Calculated properties

non-crystalline InGaZnO4, O atom (bonded to 2 In and 1 Ga; 3.67 Å from the defect) at an O vacancy (charge 0; the missing O was bonded to 2 In and 1 Zn; nearest metals In at 1.7 Å, In at 2.0 Å, Zn at 2.6 Å, Ga at 3.4 Å and Ga at 3.7 Å) by r2SCAN (remark: not checked against measurements; a learned potential made the glass; with the core hole its sign may differ) -> initial-state O 1s binding-energy shift (relative to its element's mean in the defect-free film) -0.13 eV, initial-state O 1s binding-energy shift (relative to the same atom without the defect) -0.12 eV